First-principles data

When Ge5SiVW2 [Cm] is calculated with r2SCAN, the formation energy is -0.01 eV atom⁻¹.